formula  case  functional  remark  lowest unoccupied level of the slab (after the step, with any gaseous product gone, relative to vacuum) [eV]
hydrogen-terminated silicon (111) with one Si-H bond per top-layer atom  etch step (*Si)GeBr3 + H2O(g) → *SiH + GeBr3(OH)(g) (H2O breaking the last Ge-Si back bond), 1.15 nm² cell  HSE06-D3(BJ)//r2SCAN+rVV10  its k-points omit Γ, so the gap may be too wide  -3.42
α-cristobalite SiO$_{2}$(101) with a single-silanol density of 4.9 nm⁻²  reaction O-H* + Si2H6 → O-SiH2(SiH3)* + H2 (first ligand exchange), 1.63 nm² cell  HSE06-D3(BJ)//r2SCAN+rVV10  -  -1.32
hydrogen-passivated Ge(100)-2×1 surface with one hydrogen atom on each dimer atom  etch step (*Ge)2(*GeH)GeH + HF(g) + H2O(g) → (*Ge)2(*GeH)GeF + H2(g) + H2O(g) (HF replacing H, with H2O as the proton's relay), 1.28 nm² cell  r2SCAN+rVV10  its k-points omit Γ, so the gap may be too wide  -3.83